DFT results

crystal & space group & theory & result \\
\hline
trigonal PdGeTeO$_{6}$ & P$\bar{3}$1c & r2SCAN & average QTAIM atomic volume of Pd 14.7 Å^3; average QTAIM atomic volume of Ge 6.1 Å^3; average QTAIM atomic volume of Te 8.6 Å^3; average QTAIM atomic volume of O 12.2 Å^3 \\
trigonal NiInGaF$_{6}$ & P312 & r2SCAN+U & average QTAIM atomic volume of Ni 9.0 Å^3; average QTAIM atomic volume of In 31.0 Å^3; average QTAIM atomic volume of Ga 6.5 Å^3; average QTAIM atomic volume of F 15.1 Å^3 \\